Computed values

| Formula | Space group | Method | Formation energy per atom [eV/atom] |
|---|---|---|---|
| Zn2Ga2S5 | P-3m1 | BEEF-vdW | -0.68 |